alpha-cristobalite SiO₂ (101) surface carrying 4.9 × 10¹⁴ single silanols/cm², gain peak (mostly the symmetric C-H stretch of CH3 bonded to N; the lower in wavenumber of 2 such) in the infrared difference spectrum (after less before, reacting groups only, field normal to the surface, 20 cm-1 line width) of the step O-H* + SiMe2(NMe2)2 → O-SiMe(NMe2)2* + CH4, computational cell 1.6 nm² in area by r²SCAN+rVV10 (remark: not checked against measurements; the product may have lower forms) => per-cell gain in infrared absorption intensity, given as that of one equally tall line 71 km/mol
Si(001)-2×1 surface without adsorbates, gain peak (mostly the scissor of PH2 bonded to Si) in the infrared difference spectrum (after less before, reacting groups only, field normal to the surface, 20 cm-1 line width) of the step PH3(g) → PH2* + H* (at the two atoms of one dimer (bare Si and bare Ge)), computational cell 2.4 nm² in area by r²SCAN+rVV10 (remark: not checked against measurements; this method's intensities are noisy on Si and Ge, and weak ones by twofold or more; the product may have lower forms) => per-cell gain in infrared absorption intensity, given as that of one equally tall line 2.5 km/mol